Computed values

formula & symmetry & system & theory & strain normal to the (0001) plane [%] \\
\hline
TiP-type zirconium monoarsenide & P6₃/mmc, #194 & +1% biaxial strain in the (0001) plane & DFT (PBEsol) & -0.920 \\
2H-tin disulfide & P3̄m1, #164 & +0.75% biaxial strain in the (0001) plane & PBE+D3(BJ) & -0.710 \\
GaN (gallium nitride) & - & -0.75% biaxial strain in the (0001) plane & DFT (PBEsol) & 0.358 \\
α-tantalum hemicarbide & - & -3.6% biaxial strain in the (0001) plane & DFT (PBEsol) & 2.165 \\
SnSi₃ & P3m1, #156 & +2% biaxial strain in the (0001) plane & DFT (r2SCAN) & -0.576 \\
SiSn & P6̄m2, #187 & -1.6% biaxial strain in the (0001) plane & DFT (r2SCAN) & 0.524 \\
ScAgSe2 & P-3m1 & +1.5% biaxial strain in the (0001) plane & DFT (PBEsol) & -1.342 \\
O3-lithium cobalt oxide & - & +1.2% biaxial strain in the (0001) plane & DFT (PBEsol) & -0.787 \\